{"formula": "Sc4YAlN6", "sg": "Amm2", "xc": "HSE06 hybrid DFT", "E_f [eV/atom]": -1.8}